DFT results

compound  system  functional  remark  log10 of the reaction probability per collision from the gas (300 °C, if the layer doesn't block it)
the reaction Ru(CH2CHCHCH2)(CO)3* → Ru(CH2CHCHCH)(CO)3* + H* on Ru(0001) precovered with 7.5 NH per nm²  1.59 nm² cell  harmonic transition-state theory on r²SCAN+rVV10//rev-vdW-DF2  the same calculation in rev-vdW-DF2 missed its lab check on clean surfaces' barriers; the layer has a lower arrangement that the search missed; may be too fast, as any rise to the separated fragments isn't counted  0.0